Computed values

At the r2SCAN meta-GGA level, a neutral Sb interstitial in NpSbSe in P4/nmm (24-atom cell, from the pure elements) (remark: doubtful: it includes the strain energy of another functional's geometry) shows a formation energy of 3.5 eV.

According to PBEsol+DMFT, Nb substituting for Hf (site 2 of 3) in Hf3ZrS7Se in Pm (1 in 6) has a largest persistent d-electron local moment in the paramagnet of 0.456 μB and a highest instantaneous on-site magnetic moment of the d electrons of 1.680 μB.

At the DFT (PBEsol) level, Eu substituting for K in KBaCoH6 in F-43m (1 in 8) shows a unit-cell parameter a of 7.697 Å, an avg. dopant–NN distance (12 neighbors) of 2.598 Å and a relative change in mean atomic volume of -1.425 %.

According to HSE06 hybrid DFT, the (11-20) AlNbCN surface in P3m1 (8.1 Å thin film) has a WF of 3.6 eV.

According to r2SCAN meta-GGA, Cs₂Ga₃ in Fmmm has a calculated gap between the highest occupied and lowest unoccupied levels of 0.059 eV.

At the vdW-DF-cx level, Cd₂Zn₂S₃Se in Cm shows a hole effective mass m_h* harmonically averaged over directions of 0.354 m₀.

At the SCAN+rVV10 level, Ni₇AgB₄ in Imma (mid pair) (remark: doubtful: it includes the strain energy of another functional's geometry) shows a binding energy E_b of the defect pair (negative for attraction) of -0.129 eV.

According to HSE06 hybrid DFT, TiSn₃S₄Te₄ in C2/m has a density of electronic states g(E) within roughly 0.4 eV on either side of the Fermi level of 0.242 states/eV per atom.